Computed values

1. cubic GaP (110) surface, 5.8-Å-thick slab: HSE06@PBE calculated bandgap energy 1.1 eV [experiment: bulk GaP (cubic, F-43m): band gap = 2.26 eV (300 K)]
2. chalcopyrite InCuSe2 (110) surface [I-42d, #122], 8.2-Å-thick slab: DFT (PBEsol) calculated bandgap energy 0.7 eV [experiment: bulk InCuSe2 (I-42d): band gap = 1.04 eV (298 K)]